| crystal | system | method | shortest Ru-Ru bond distance [Å] | longest Ru-Ru bond distance [Å] | ruthenium–carbon bond distance to the adsorbate [Å] | ruthenium–oxygen bond distance to the adsorbate [Å] |
|---|---|---|---|---|---|---|
| adsorbate-free Ru(0001) | surface Ru atom (bonded to 9 Ru, and to C and O of the adsorbate; 0.1 Å above the adsorbate-free surface's top heavy atom) beside intact adsorbed acetone, adsorbate coverage of 0.99 per nm² | r2SCAN+rVV10 | 2.61 | 2.78 | 2.12 | 2.13 |